## amorphous Si0.61Y0.39O1.313N0.328
r2SCAN+rVV10 results
remark: a learned potential made the glass
electronic dielectric constant: 3.26
static dielectric constant: 10.6

## amorphous Ti49Ta23Ge20Nb8 oxide
r2SCAN+rVV10 results
remark: a learned potential made the glass
glass-limit thermal conductivity at 300 K from Cahill's formula: 0.93 W m-1 K-1
κ_min (Cahill-Pohl, high-T limit): 1.0 W m-1 K-1
longitudinal sound speed cL: 4.90 km s⁻¹
shear wave velocity: 2.71 km s⁻¹

## amorphous Sb27As17Te50Se6
r2SCAN+rVV10 results
remark: a learned potential made the glass
vibrational specific heat (harmonic, T = 100 K): 0.178 J g⁻¹ K⁻¹
vibrational specific heat (harmonic, T = 150 K): 0.198 J g⁻¹ K⁻¹
vibrational specific heat (harmonic, T = 200 K): 0.206 J g⁻¹ K⁻¹
vibrational specific heat (harmonic, T = 250 K): 0.210 J g⁻¹ K⁻¹
vibrational specific heat (harmonic, T = 300 K): 0.213 J g⁻¹ K⁻¹
vibrational specific heat (harmonic, T = 400 K): 0.215 J g⁻¹ K⁻¹

## amorphous Si0.65Al0.35O1.282N0.362
r2SCAN+rVV10 results
remark: a learned potential made the glass
vibrational specific heat (harmonic, T = 100 K): 0.227 J g⁻¹ K⁻¹
vibrational specific heat (harmonic, T = 150 K): 0.387 J g⁻¹ K⁻¹
vibrational specific heat (harmonic, T = 200 K): 0.526 J g⁻¹ K⁻¹
vibrational specific heat (harmonic, T = 250 K): 0.644 J g⁻¹ K⁻¹
vibrational specific heat (harmonic, T = 300 K): 0.741 J g⁻¹ K⁻¹
vibrational specific heat (harmonic, T = 400 K): 0.886 J g⁻¹ K⁻¹